Simulation summary

Sn2TiTe2Se4 [C2/m] by HSE06 => calculated Eg 0.00 eV
PdNb₂S₂Se₄ [C2/m, #12] by optB88-vdW => calculated Eg 0.00 eV
ZrFe₂Sn [Fm3̄m, #225] by HSE06 => calculated Eg 1.74 eV
TiRu6Si5 [Cmmm], (010) surface, 12.4 Å film by r²SCAN => calculated Eg 0.00 eV